First-principles data

PtPdZn4(100) surface (C2/m), 4.1 Å film | HSE (remark: doubtful: it includes the strain energy of another functional's geometry) | surface energy σ: 0.99 J m⁻²
Hf5C4N(001) surface (I4/m), 4.6 Å film | HSE (remark: doubtful: it includes the strain energy of another functional's geometry) | surface energy σ: 1.96 J m⁻²
SrIn8(100) surface (I4/mmm), 4.9 Å film | r2SCAN+D4 (remark: doubtful: it includes the strain energy of another functional's geometry) | surface energy σ: 0.57 J m⁻²
MoFe4 (I4/m), (101) surface, 7.9 Å film | r2SCAN+rVV10 (remark: doubtful: it includes the strain energy of another functional's geometry) | surface energy σ: 3.17 J m⁻²
MnNi2Zn(110) surface (Fm-3m), 4.0 Å film | r²SCAN | surface energy σ: 1.84 J m⁻²
IrB3 (P-6m2), (11-20) surface, 8.7 Å film | SG4 | surface energy σ: 2.36 J m⁻²
Nb7Rh6(10-11) surface (R-3m), 13.3 Å film | LDA (remark: doubtful: it includes the strain energy of another functional's geometry) | surface energy σ: 2.98 J m⁻²
VNiGe (P21/m), (001) surface, 13.4 Å film | HSE (remark: doubtful: it includes the strain energy of another functional's geometry) | surface energy σ: 3.22 J m⁻²
TaCo(10-10) surface (P6_3/mmc), 4.3 Å film | r²SCAN | surface energy σ: 2.96 J m⁻²
Sr3YZn4 (P4/mmm), (110) surface, 10.6 Å film | r²SCAN | surface energy σ: 0.68 J m⁻²
YSc2N3(100) surface (P4/nmm), 8.2 Å film | MACE-MPA-0 (machine-learned potential) | surface energy σ: 2.20 J m⁻²
LaVO4(001) surface (I4_1/a), 5.9 Å film | HISS (remark: doubtful: it includes the strain energy of another functional's geometry) | surface energy σ: 0.66 J m⁻²
NiAl6(0001) surface (R-3), 11.2 Å film | LDA (remark: doubtful: it includes the strain energy of another functional's geometry) | surface energy σ: 1.00 J m⁻²
CaLa2Zn(001) surface (Immm), 12.3 Å film | HSEsol+SOC (remark: doubtful: it includes the strain energy of another functional's geometry) | surface energy σ: 1.08 J m⁻²
Nb2W2Mo3 (C2/m), (001) surface, 7.0 Å film | r²SCAN | surface energy σ: 3.54 J m⁻²
CaPdPtGe2 (P4/nmm), (100) surface, 8.6 Å film | GGA-PBEsol | surface energy σ: 1.08 J m⁻²
Rh2Pt(100) surface (I4/mmm), 8.1 Å film | WC (remark: doubtful: it includes the strain energy of another functional's geometry) | surface energy σ: 2.79 J m⁻²
LiLuTe2 (R-3m), (11-20) surface, 6.3 Å film | PET-OMAD-S (machine-learned potential) | surface energy σ: 0.61 J m⁻²
Co4Cu(0001) surface (R-3m), 10.1 Å film | MACE-MPA-0 (machine-learned potential) | surface energy σ: 2.13 J m⁻²
RbAu2PSe4(100) surface (I222), 12.8 Å film | PET-MAD-S 1.6 (machine-learned potential) | surface energy σ: 0.26 J m⁻²
Ba2PI(11-20) surface (R-3m), 11.7 Å film | vdW-DF3-opt2 (remark: doubtful: it includes the strain energy of another functional's geometry) | surface energy σ: 0.64 J m⁻²
Cs2Sb2Al2O7(10-10) surface (P-3m1), 9.9 Å film | BLYP (remark: doubtful: it includes the strain energy of another functional's geometry) | surface energy σ: 0.90 J m⁻²
ceria (CeO2), (111) surface plane, 6.2 Å film | HSE | surface energy σ: 0.78 J m⁻²; vs lab value: CeO2 (Fm-3m): mean surface energy 0.86 J/m² (surface enthalpy, hydrated surface, averaged over facets, calorimetry on nanoparticles)
TaV3Ga2C2(11-20) surface (P3m1), 7.4 Å film | BLYP (remark: doubtful: it includes the strain energy of another functional's geometry) | surface energy σ: 2.12 J m⁻²
Au4Al(010) surface (Cmmm), 4.9 Å film | r2SCAN+SOC | surface energy σ: 1.00 J m⁻²
MgPb2SSe2(100) surface (Imm2), 4.1 Å film | r²SCAN | surface energy σ: 0.28 J m⁻²
InGa2P2Sb(010) surface (Imm2), 10.3 Å film | r2SCAN+rVV10 | surface energy σ: 0.79 J m⁻²
La2IrPd (P4/mmm), (110) surface, 5.0 Å film | r2SCAN+SOC (remark: doubtful: it includes the strain energy of another functional's geometry) | surface energy σ: 0.70 J m⁻²
Y2CrMnO6(010) surface (P2_1/c), 5.6 Å film | r²SCAN (remark: not the ground state) | surface energy σ: 1.39 J m⁻²
Ru5GeSi4(110) surface (P4/mmm), 8.3 Å film | AM05 (remark: doubtful: it includes the strain energy of another functional's geometry) | surface energy σ: 2.02 J m⁻²
Pd6Au3In2Sb(001) surface (Immm), 12.9 Å film | r²SCAN | surface energy σ: 1.18 J m⁻²
ScPb2BiO6(010) surface (P2_1/c), 8.8 Å film | r2SCAN+rVV10 | surface energy σ: 1.19 J m⁻²